Within DFT (LDA), rhombohedral Ti8C5 (space group R-3m) is found to have a DOS within ~0.4 eV of E_F of 0.515 states/eV per atom.
An atomically thin sheet of tungsten disulfide was studied in SCAN, where its ionization potential equals 5.93 eV.
Within DFT (PBEsol), tetragonal TiBrCl (space group P4/nmm) is found to have a magnetic moment per atom of 0.67 μ_B/atom.
ringwoodite (magnesium orthosilicate) was studied in DFT (PBE), where its CBM effective mass equals 0.38 mₑ.